First-principles data

Within SevenNet-l3i5 (machine-learned potential), Cu₂PtTi [No. 123] is found to have a shear modulus (Hill average) of 41.87 GPa, a Young's modulus (Hill average) of 114.5 GPa, an elastic constant C11 of 194.8 GPa, an elastic constant C12 of 143.8 GPa, an elastic constant C13 of 116.1 GPa and an elastic constant C33 of 169.4 GPa.
AlAsIn₂P₂ [No. 8] (at 0.5 GPa) was studied in DFT-r2SCAN (remark: without LO-TO splitting), where its highest zone-center phonon equals 409 cm-1.
Within rVV10, tin disulfide [No. 227] is found to have a formation energy of -0.49 eV/atom. Measurements on SnS2 (berndtite, P-3m1) find a formation enthalpy of -40 kcal/mol, or -0.578 eV/atom.
Within PET-OMat-S (machine-learned potential), La3Zn2Si [Cmmm] is found to have a lowest optical phonon at the zone centre (negative if imaginary) of 28.55 cm⁻¹.